LiSr3As2H (Pnma, orthorhombic) was studied in DFT (r2SCAN), where its me* (DOS) equals 2.1 m_e, its Nc at 300 K equals 7.7e+19 per cm³, its CB1–CB2 separation equals 0.00 eV, its hole mass equals 0.84 m_e, its effective hole mass for density of states calculations equals 3.3 m_e and its effective density of states in the valence band at 300 K equals 1.5e+20 per cm³.
Er4Si2O7S3 (I4_1/amd, tetragonal) was studied in hybrid DFT (HSE06) (remark: 4f levels left out), where its computed lowest direct bandgap equals 3.64 eV.
BiZnFeO5 (P2_1/c, monoclinic) was studied in r2SCAN+U, where its electric field gradient (EFG) Vzz at bismuth nuclei equals -14.3 ×10²¹ V/m², its quadrupole asymmetry parameter for bismuth equals 0.40, its modulus of the bismuth nuclear quadrupole coupling e²Qq/h equals 146 MHz, its frequency of the uppermost Bi NQR line equals 24.1 MHz, its electric field gradient (EFG) Vzz at zinc nuclei equals 6.20 ×10²¹ V/m² and its quadrupole asymmetry parameter for zinc equals 0.16.
Within DFT (r2SCAN), ScZr2Ni3Al3 (Amm2, orthorhombic) is found to have a σ_abs/V for a small spherical nanoparticle in water at λ = 400–700 nm of 13 μm²/μm³ and a σ_abs/V for a small spherical nanoparticle in water at λ = 700–1350 nm of 4.0 μm²/μm³.
Within DFT (r2SCAN), ScTiCr4 (I-4m2, tetragonal) (remark: With all its spins parallel, the crystal lies 63 meV per spin above this order in r2SCAN, which is far less than in the model. So its spins don't follow the model, and none of these values can be relied on) is found to have a Curie–Weiss temperature of -2790 K.
NaVO2F2 (P2_1, monoclinic) was studied in r2SCAN shifted to the HSE06 gap, where its long-wavelength refractive index equals 1.85, its ε∞ equals 3.42, its 589 nm refractive index equals 1.91, its Δn (long-wavelength limit) equals 0.359, its refractive-index anisotropy at 589 nm equals 0.427 and its Abbe's number equals 19.
Mg2HgSe3 (Cc, monoclinic) was studied in r2SCAN+rVV10, where its number of electrons in occupied 5d states per Hg atom equals 10, its centroid of the occupied Hg 5d PDOS (E_VBM = 0) equals -5.93 eV, its number of electrons in occupied 4p states per Se atom equals 5.3 and its centroid of the occupied Se 4p PDOS (E_VBM = 0) equals -1.73 eV.
Nb5SnB2 (I4/mcm) was studied in DFT (r2SCAN) (remark: metallic, and in good metals electrons carry most of the heat), where its Pugh's ratio B/G equals 1.66, its speed of longitudinal sound waves equals 6.62 km s⁻¹, its transverse sound velocity equals 3.82 km s⁻¹, its vm equals 4.24 km s⁻¹, its characteristic Debye temperature Θ equals 508 K and its lower limit of lattice thermal conductivity equals 1.3 W/mK.
Within DFT (r2SCAN), Sc7Mg5 (Cm, monoclinic) is found to have an incompressibility of 49 GPa.
Within DFT (r2SCAN), BaZn2In2 (I4/mmm, tetragonal) is found to have a number of electrons in occupied 5p states per In atom of 3.1 and a DOS-weighted average of E − EF over occupied In 5p states of -2.11 eV.
Within DFT (r2SCAN), GaTi8N4 (I4/m, tetragonal) (remark: metallic, and in good metals electrons carry most of the heat) is found to have a Pugh's ratio B/G of 2.44, a speed of longitudinal sound waves of 7.34 km s⁻¹, a transverse sound velocity of 3.78 km s⁻¹, a vm of 4.23 km s⁻¹, a characteristic Debye temperature Θ of 543 K and a lower limit of lattice thermal conductivity of 1.5 W/mK.
Within DFT (r2SCAN), X2-Sc2SiO5 (C2/c, monoclinic) is found to have an electric field gradient (EFG) Vzz at silicon nuclei of 0.92 ×10²¹ V/m² and a quadrupole asymmetry parameter for silicon of 0.25.
Within r2SCAN+rVV10, Bi3InS6 (P2_1/m, monoclinic) is found to have a number of electrons in occupied 6s states per Bi atom of 1.9, a centroid of the occupied Bi 6s PDOS (E_VBM = 0) of -10.51 eV, a number of electrons in occupied 6p states per Bi atom of 2.2, a number of electrons in occupied 5s states per In atom of 0.9, a centroid of the occupied In 5s PDOS (E_VBM = 0) of -6.85 eV and a number of electrons in occupied 5p states per In atom of 1.6.
Within DFT (r2SCAN), HfCoP (Pnma, orthorhombic) is found to have an interband part of Im ε(ω) at a photon energy of 0.5 eV of 28, an interband part of Im ε(ω) at a photon energy of 0.75 eV of 26, an interband part of Im ε(ω) at a photon energy of 1 eV of 28, an interband part of Im ε(ω) at a photon energy of 1.25 eV of 34, an interband part of Im ε(ω) at a photon energy of 1.5 eV of 30 and an interband part of Im ε(ω) at a photon energy of 2 eV of 24.
RbPbSbBr6 (P312, trigonal) was studied in r2SCAN+rVV10, where its electric field gradient (EFG) Vzz at rubidium nuclei equals 0.036 ×10²¹ V/m², its quadrupole asymmetry parameter for rubidium equals 0.00, its modulus of the rubidium nuclear quadrupole coupling e²Qq/h equals 0.116 MHz, its frequency of the uppermost Rb NQR line equals 0.058 MHz, its electric field gradient (EFG) Vzz at lead nuclei equals 2.39 ×10²¹ V/m² and its quadrupole asymmetry parameter for lead equals 0.00.
Within DFT (r2SCAN), Mg13In16 (I-43m, cubic) is found to have an average Bader volume per Mg atom of 9.5 Å^3 and an average Bader volume per In atom of 35.4 Å^3.
mitscherlichite (K2CuCl4·2H2O) was studied in DFT (r2SCAN), where its magnetization equals 0.054 T.
AgTaO3 (R3c, rhombohedral) was studied in DFT (r2SCAN), where its K equals 185 GPa.
Within DFT (r2SCAN), Ca3Pd7Cu2 (R-3m, rhombohedral) is found to have an electric field gradient (EFG) Vzz at copper nuclei of -4.53 ×10²¹ V/m², a quadrupole asymmetry parameter for copper of 0.00, a modulus of the copper nuclear quadrupole coupling e²Qq/h of 24.1 MHz and a frequency of the uppermost Cu NQR line of 12.1 MHz.
Y2GaAlGe (Pmmn, orthorhombic) was studied in DFT (r2SCAN), where its intraband plasma frequency equals 2.68 eV, its rms Fermi velocity ⟨v_F²⟩^(1/2) equals 4.27 ×10⁵ m/s, its product of resistivity and mean free path equals 31.9 ×10⁻¹⁶ Ω m², its plasma frequency along the direction where it is lowest equals 2.49 eV, its largest intraband plasma frequency equals 2.78 eV and its ρ0λ along the best axis equals 30.1 ×10⁻¹⁶ Ω m².
Rh3Pt3Sn2 (Pmmm, orthorhombic) was studied in DFT (r2SCAN), where its C44 equals 112 GPa, its C55 equals 115 GPa and its C66 equals 111 GPa.
Within DFT (r2SCAN), La2CuZn5 (Cmcm) is found to have a number of electrons in occupied 3d states per Zn atom of 10 and a DOS-weighted average of E − EF over occupied Zn 3d states of -7.32 eV.
Within r2SCAN+U, RbCe2Br8 (P-1, triclinic) is found to have a mean atomic volume of 38 Å^3/atom.
Within r2SCAN+rVV10 shifted to the HSE06 gap, C17H11Cl2N3Zn (P-1, triclinic) is found to have a long-wavelength refractive index of 1.99, an ε∞ of 3.96, a 589 nm refractive index of 2.18, a Δn (long-wavelength limit) of 0.757, a refractive-index anisotropy at 589 nm of 1.049 and a direct-transition absorption onset at α = 1 × 10⁴ cm⁻¹ of 2.36 eV.
PdGa5 (I4/mcm, tetragonal) was studied in DFT (r2SCAN), where its incompressibility equals 87 GPa.
Within DFT (r2SCAN), Ca2Yb(BO3)2 (C2/m, monoclinic) is found to have a computed energy band gap of 0.0 eV.
Within r2SCAN+rVV10 shifted to the HSE06 gap, TiNF (Pmmn) is found to have a long-wavelength refractive index of 2.66, an ε∞ of 7.09, a 589 nm refractive index of 2.86, a Δn (long-wavelength limit) of 0.917, a refractive-index anisotropy at 589 nm of 1.364 and a direct-transition absorption onset at α = 1 × 10⁴ cm⁻¹ of 1.71 eV.
Within DFT (r2SCAN), Mg4PtAu (R-3m, rhombohedral) is found to have a σ_abs/V for a small spherical nanoparticle in water at λ = 400–700 nm of 18 μm²/μm³ and a σ_abs/V for a small spherical nanoparticle in water at λ = 700–1350 nm of 3.5 μm²/μm³.
Mg2VWO6 (P1) was studied in r2SCAN+U, where its C44 equals 107 GPa, its C55 equals 97.8 GPa, its C66 equals 102 GPa, its C14 equals -3.3 GPa, its C15 equals 3.4 GPa and its C16 equals 8.3 GPa.
Within r2SCAN+rVV10 shifted to the HSE06 gap, RbTlCdBr6 (P312, trigonal) is found to have a long-wavelength refractive index of 1.91, an ε∞ of 3.65, a 589 nm refractive index of 2.01, a Δn (long-wavelength limit) of 0.029, a refractive-index anisotropy at 589 nm of 0.049 and a direct-transition absorption onset at α = 1 × 10⁴ cm⁻¹ of 2.82 eV.
Within DFT (r2SCAN), Ni8Ir (I4/mmm, tetragonal) is found to have a C11 of 411 GPa, a C12 of 103 GPa, a C13 of 180 GPa, a C33 of 327 GPa, a C44 of 148 GPa and a C66 of 67.8 GPa.
Within DFT (r2SCAN), Hf2Co17 (R-3m) is found to have an average Bader volume per Hf atom of 13.6 Å^3 and an average Bader volume per Co atom of 11.8 Å^3.